First-principles data

DFT (PBEsol) gives VSiC2 (space group P63mc) (on the lattice of WSiC2) a density of states within about 0.2 eV of the Fermi level of 0.546 states/eV per atom.